We ran rVV10 on a sheet of H2Cd2O3 (P-3m1) (2 layers) and found that its electron affinity is 3.4 eV. When a (100)-oriented orthorhombic GaAl4P4As surface (Imm2) (5.8 Å thick) is calculated with TASK, the electron affinity is 4.7 eV. We ran DFT-HSE06 on a (100)-oriented orthorhombic In4GaP3As2 surface (Imm2) (4.1 Å thick) and found that its electron affinity is 3.4 eV. When a (100)-oriented tetragonal SrSnS2F surface (P4/nmm) (7.8 Å thick) is calculated with DFT-r2SCAN, the electron affinity is 4.2 eV. We ran r2SCAN+rVV10 on a (001)-oriented lacunar spinel V4GaS8 surface (F-43m) (4.8 Å thick) (remark: doubtful) and found that its electron affinity is 5.1 eV. When a (11-20)-oriented alpha-Ti2O3 surface (7.6 Å thick) is calculated with r2SCAN+D3(BJ), the electron affinity is 3.7 eV. When a two-dimensional crystal of monoclinic TiCl3 (C2/c) (N = 2 layers) is calculated with HSE06+D3(BJ) (remark: doubtful: this k-mesh is coarse for a metal), the electron affinity is 4.4 eV. When a (010)-oriented monoclinic YScTe3 surface (P21/m) (4.2 Å thick) is calculated with DFT-PBEsol, the electron affinity is 4.1 eV. We ran PBEsol+D3 on a (110)-oriented tetragonal Ga2GeS surface (I-42d) (7.9 Å thick) and found that its electron affinity is 3.8 eV. When a (100)-oriented orthorhombic Pb2CdS3 surface (Imm2) (8.4 Å thick) is calculated with DFT (LDA), the electron affinity is 3.9 eV. We ran HSE03 on a (010)-oriented orthorhombic Ga5PAs3Sb surface (Imm2) (8.1 Å thick) and found that its electron affinity is 3.8 eV. When a (001)-oriented triclinic Mg2CuAs2O8 surface (P-1) (18.6 Å thick) is calculated with DFT-r2SCAN, the electron affinity is 5.7 eV. When a (010)-oriented monoclinic Sc2Te3 surface (P21/m) (10.1 Å thick) is calculated with DFT-PBEsol, the electron affinity is 4.5 eV. When a thin (110)-oriented layer of ordered Mg0.5Zn0.5Te (thickness ≈ 11 Å, S substituted for the outermost Te) is calculated with DFT (LDA), the electron affinity is 4.2 eV. When a (11-20)-oriented trigonal AlSiCN surface (P3m1) (9.3 Å thick) is calculated with MVS, the electron affinity is 2.7 eV. When a (110)-oriented cubic Cs2KInCl6 surface (Fm-3m) (7.7 Å thick) is calculated with DFT-PBEsol, the electron affinity is 2.9 eV.